Simulation summary

optB88-vdW//rev-vdW-DF2 run on reaction ZrBr4* + SiCl3* → ZrBr3* + SiBrCl3* on ZrSi2(021) with Si termination (axis convention c < a < b) (remark: the same calculation in rev-vdW-DF2 missed its lab check; close to its periodic image, so may depend on the cell's size; only an estimate, as no saddle converged; further bonds break past the saddle) finished: reaction barrier referenced to the separately adsorbed reactants = 1.31 eV
RPBE//rev-vdW-DF2 run on elementary step MoBr2* + H* → MoBr* + HBr* on hexagonal MoSi2(10-11) with Si termination finished: reaction barrier referenced to the separately adsorbed reactants = 1.10 eV
optB88-vdW//rev-vdW-DF2 run on PtF6* + B* → PtF5* + BF* on Pt(111) (remark: the same calculation in rev-vdW-DF2 missed its lab check) finished: reaction barrier referenced to the separately adsorbed reactants = 0.37 eV
rev-vdW-DF2 run on reaction of adsorbed ZrCl4 with adsorbed AlCl3 to adsorbed AlCl4 and adsorbed ZrCl3 on Al-terminated D0₂₃-ZrAl3(110) (remark: this method missed its lab check; a much lower path may exist; further bonds break past the saddle) finished: reaction barrier referenced to the separately adsorbed reactants = 1.86 eV
optB88-vdW//rev-vdW-DF2 run on reaction CH3CH2OH* + O* → CH3CH2O* + OH* on Ru(0001) precovered with 9.8 O per nm², 1.02 nm² of surface per periodic cell (remark: the same calculation in rev-vdW-DF2 missed its lab check on clean surfaces' barriers; a lower minimum lies just before the saddle) finished: reaction barrier referenced to the separately adsorbed reactants = 0.34 eV
optB88-vdW//rev-vdW-DF2 run on reaction Ir(MeCp)(cod)* + O* → Ir(cyclo[CCH2CH2CHCHCH2CH2CH])(MeCp)* + OH* on Ir(111) precovered with 7.4 O per nm², 1.61 nm² cell, cod: 1,5-cyclooctadiene (remark: the same calculation in rev-vdW-DF2 missed its lab check on clean surfaces' barriers; includes a transfer of charge that depends on the cell, and is probably overstated) finished: reaction barrier referenced to the separately adsorbed reactants = 1.28 eV
rev-vdW-DF2 run on CHCHCCH(O)CH2CH2CC* + O* → CHCHCCH(O)CH2CHCC* + OH* on Rh(100) (remark: this method missed its lab check) finished: reaction barrier referenced to the separately adsorbed reactants = 1.21 eV
optB88-vdW//rev-vdW-DF2 run on surface reaction H2* + I* → HI* + H* on the Si-terminated Mo5Si3(110) surface (remark: the same calculation in rev-vdW-DF2 missed its lab check) finished: reaction barrier referenced to the separately adsorbed reactants = 1.47 eV
rev-vdW-DF2 run on reaction NH* + O* → OH* + N* on Al/Cu-terminated θ-CuAl2(101) (remark: this method missed its lab check) finished: reaction barrier referenced to the separately adsorbed reactants = 1.37 eV
optB88-vdW//rev-vdW-DF2 run on the reaction NbF5* + H* → NbF4* + HF* on Si-terminated NbSi2(10-12) precovered with 9.8 H per nm², 1.53 nm² cell (remark: the same calculation in rev-vdW-DF2 missed its lab check on clean surfaces' barriers; it may split as it lands; the surface itself rearranges; the layer rearranges into a higher form than its reference, and a lower one may exist; the barrier may be too low, as DFT didn't follow the whole path; DFT didn't follow the whole path) finished: reaction barrier referenced to the separately adsorbed reactants = 1.87 eV
RPBE//rev-vdW-DF2 run on reaction Cu(hfac)(vtms)* + H* → Cu(vtms)* + Hhfac* on Al/Cu-terminated η2-CuAl(001) (axes b < c < a), Hhfac: hexafluoroacetylacetone (enol), hfac: hexafluoroacetylacetonate, vtms: vinyltrimethylsilane, SiC5H12 (remark: the saddle is only one stage's, and another may be higher; DFT didn't follow the whole path) finished: reaction barrier referenced to the separately adsorbed reactants = 1.47 eV
rev-vdW-DF2 run on reaction IrCl(CO)3* + H* → Ir(CO)3* + HCl* on Al/Ir-terminated IrAl(110) precovered with 7.8 H per nm², 1.02 nm² of surface per periodic cell (remark: this method missed its lab check on clean surfaces' barriers; a bond is so stretched that an adsorbate may be little more than its pieces; an adsorbed state may be short-lived; the layer rearranges into a higher form than its reference, and a lower one may exist) finished: reaction barrier referenced to the separately adsorbed reactants = 1.25 eV
rev-vdW-DF2 run on the reaction Al(N(CH3)2)2* + RuCl2(CO)3* → Al(N(CH3)2)2Cl* + RuCl(CO)3* on Al/Ru-terminated RuAl(110) (remark: this method missed its lab check; the barrier may be too low, as DFT didn't follow the whole path) finished: reaction barrier referenced to the separately adsorbed reactants = 0.50 eV
optB88-vdW//rev-vdW-DF2 run on WO2Cl2* + H* → WO2Cl* + HCl* step on Si-terminated WSi2(112) (tetragonal phase) at 7.2 nm⁻² H precoverage, 1.24 nm² of surface per periodic cell (remark: the same calculation in rev-vdW-DF2 missed its lab check on clean surfaces' barriers; the layer rearranges into a higher form than its reference, and a lower one may exist) finished: reaction barrier referenced to the separately adsorbed reactants = 1.76 eV, ETS(covered) − ETS(clean), both relative to the gas phase = 0.47 eV
r2SCAN+rVV10//rev-vdW-DF2 run on the reaction TiBr4* + H* → TiBr3* + HBr* on Si-terminated C54-TiSi2(111) precovered with 17.6 H per nm², 1.36 nm² cell (remark: the same calculation in rev-vdW-DF2 missed its lab check on clean surfaces' barriers; the surface itself rearranges; an adsorbed state may be short-lived; the layer has a lower arrangement that the search missed; the barrier may be too high, as the path starts above the reactants' lowest state; the layer rearranges into a higher form than its reference, and a lower one may exist; the search may have missed a lower arrangement of the layer; may include a further rebuilding of the surface; the path's real top is probably higher; only an estimate, as no saddle converged) finished: reaction barrier referenced to the separately adsorbed reactants = 2.48 eV
optB88-vdW//rev-vdW-DF2 run on Me-amd* + H2O* → HMe-amd* + OH* on the Co(0001) surface, HMe-amd: N,N'-dimethylacetamidine, Me-amd: N,N'-dimethylacetamidinate (remark: the same calculation in rev-vdW-DF2 missed its lab check) finished: reaction barrier referenced to the separately adsorbed reactants = 0.29 eV
optB88-vdW//rev-vdW-DF2 run on reaction Mo(CH2CHCH2)Cp(CO)2* + O* → MoCp(CO)2* + CH2CH(CH2)O* on Mo(321) (remark: the same calculation in rev-vdW-DF2 missed its lab check; an adsorbate's ring lies on the surface, and has nearly left its metal; the path may rise further; the barrier may be far too high, as the path may not begin at the reactant's lowest pose; only an estimate, as no saddle converged) finished: reaction barrier referenced to the separately adsorbed reactants = 1.57 eV
optB88-vdW//rev-vdW-DF2 run on reaction ScI3* + H* → ScI2* + HI* on Al/Sc-terminated Al3Sc(111) precovered with 10.3 H per nm², 1.16 nm² of surface per periodic cell (remark: the same calculation in rev-vdW-DF2 missed its lab check on clean surfaces' barriers; the path's real top is probably higher; only an estimate, as no saddle converged) finished: reaction barrier referenced to the separately adsorbed reactants = 2.47 eV
RPBE//rev-vdW-DF2 run on reaction Ni(acac)2* + H* → Ni(acac)* + Hacac* on Al-terminated Ni2Al3(10-11), Hacac: acetylacetone (enol), acac: acetylacetonate (remark: a much lower path may exist; only an estimate, as no saddle converged) finished: reaction barrier referenced to the separately adsorbed reactants = 3.10 eV
r2SCAN+rVV10//rev-vdW-DF2 run on reaction Al(C2H5)3Cl* + TiCpCl2* → Ti(C2H5)CpCl2* + Al(C2H5)2Cl* on Al-terminated Al3Ti(110) (remark: the same calculation in rev-vdW-DF2 missed its lab check; may include the slab's own magnetism; only an estimate, as no saddle converged) finished: reaction barrier referenced to the separately adsorbed reactants = 1.81 eV
r2SCAN+rVV10//rev-vdW-DF2 run on Hf(NH)Cl* + H* → Hf(NH)* + HCl* on HfN(100) (Hf/N termination) (remark: the same calculation in rev-vdW-DF2 missed its lab check; freeing the products takes more than this barrier; the path's real top is probably higher; only an estimate, as no saddle converged; a reactant or product has no intact minimum) finished: reaction barrier referenced to the separately adsorbed reactants = 3.28 eV
optB88-vdW//rev-vdW-DF2 run on reaction Ta(Cp)* + H* → Ta* + CpH* on N-terminated ε-TaN(10-11) (remark: the same calculation in rev-vdW-DF2 missed its lab check; only an estimate, as no saddle converged) finished: reaction barrier referenced to the separately adsorbed reactants = 4.13 eV
rev-vdW-DF2 run on the reaction CH3C(N)NCH2O* + O* → CH3C(N)NCHO* + OH* on Cu(111) (remark: this method missed its lab check) finished: reaction barrier referenced to the separately adsorbed reactants = 0.86 eV
optB88-vdW//rev-vdW-DF2 run on reaction Sc(MeCp)* + H* → Sc* + MeCpH* on Sc/Si-terminated ScSi(010) (axes c < a < b), MeCpH: 1-methylcyclopentadiene (remark: the same calculation in rev-vdW-DF2 missed its lab check; the saddle is only one stage's, and another may be higher; a lower path, on which other bonds change too, may exist; DFT didn't follow the whole path) finished: reaction barrier referenced to the separately adsorbed reactants = 2.48 eV